DFT results

LDA run on CuIn2 in C2/m, (010) surface, 8.9 Å film (remark: doubtful) finished: average DOS within approximately ±0.2 eV of the Fermi level = 0.427 states/eV per atom